Calculated properties

| Formula | Case | Theory | Remark | Stable defect charge at E<sub>F</sub> − E<sub>V</sub> = 0, with E<sub>V</sub> that of a-InGaZnO<sub>4</sub> [e] |
|---|---|---|---|---|
| V_O + NH near the interface of a-SiO<sub>2</sub> on a-InGaZnO<sub>4</sub> (model no. 2) | a-InGaZnO<sub>4</sub> side of interface 1, d = 2.3 Å | TASK | one site in one model; shallow levels aren't counted; the passivant doesn't stay bonded at the defect; the defect moves or rebonds away from this site; includes a wider rearrangement of the stack; a more oxidized form may be more stable | 6 |